First-principles data

Crystal, System, Method, Remark, b-axis length [Å]
GeS, "free-standing 2D crystal, uniaxial strain εyy = -1.2%, y in-plane and ⊥ shortest lattice vector", DFT (PBEsol), doubtful, 3.984